1. amorphous SiO2 with 4.1×10¹⁴ OH/cm², reaction O-H* + ZrCl4 → O-ZrCl3* + HCl at a full inhibitor layer of (dimethylamino)trimethylsilane (bound by SiMe3(NMe2) + H* → SiC3H9* + C2H7N; 2.8 per nm²), 1.45 nm² supercell: HSE06-D3(BJ)//r2SCAN+rVV10 (remark: not checked against measurements; one patch of a glass that a learned potential made; the slab has a lower form) transition-state energy (relative to the separated reactants) 0.64 eV, activation barrier (from the adsorbed state) 1.34 eV, shift of the transition-state energy by the inhibitor (inhibited less uninhibited surface, each at its best site) 1.36 eV, reaction energy (from the separated reactants to the adsorbed products) 0.42 eV, reaction energy (from the separated reactants to the separated products) 0.14 eV